First-principles data

The band of the Si-H stretch of SiH bonded to three Si (one mode per cell) at the reacting site after the step Si-H* + SiMe3Cl → Si-SiMe3* + HCl on dimerized Si(100) slab (2×1 reconstruction, one terminal H per dimer atom) (1.2 nm² cell) was studied in r2SCAN+rVV10 (remark: the product may have lower forms), where its mean internuclear distance r of the bonds taking part in the stretch equals 1.490 Å and its interatomic force constant along the bond axis, from the Cartesian Hessian equals 16.3 eV/Å².
The band of the O-H stretch of weakly hydrogen-bonded OH bonded to Si (one mode per cell) at the reacting site after the step O-H* + SiHCl3 → O-SiHCl2* + HCl on amorphous SiO2 with 4.1 OH per nm² (1.5 nm² cell) was studied in rev-vdW-DF2 (remark: one small patch, and a learned potential made the glass; the product may have lower forms), where its mean internuclear distance r of the bonds taking part in the stretch equals 0.978 Å.
The band of the antisymmetric Hf-O stretch of O bonded to C and two Hf (mixed with the skeletal bend at Hf bonded to seven O; one mode per cell) at the reacting site after the step O-H* + Hf(OMe)4 → O-Hf(OMe)3* + MeOH on hydroxylated m-HfO2(-111) (2.3 terminal OH and 2.3 μ-OH per nm²) (1.3 nm² cell) was studied in r2SCAN+rVV10 (remark: the product may have lower forms), where its mean internuclear distance r of the bonds taking part in the stretch equals 2.064 Å and its interatomic force constant along the bond axis, from the Cartesian Hessian equals 11.3 eV/Å².
Within rev-vdW-DF2, the band of the N-H stretch of NH bonded to two Si (3 modes per cell) on amorphous Si3N4 with 4.3 F and 4.3 NH per nm² (1.2 nm² cell) (remark: one small patch, and a learned potential made the glass) is found to have a mean internuclear distance r of the bonds taking part in the stretch of 1.021 Å.
Within r2SCAN+rVV10, the band of the Al-O stretch of OH bonded to two Al (one mode per cell) at the reacting site after the step O-H* + MoCl5 → O-MoCl4* + HCl on hydroxylated α-Al2O3(0001), with 15.3 bridging OH per nm² (1.4 nm² cell) (remark: the product may have lower forms) is found to have a mean internuclear distance r of the bonds taking part in the stretch of 1.788 Å and an interatomic force constant along the bond axis, from the Cartesian Hessian of 13.1 eV/Å².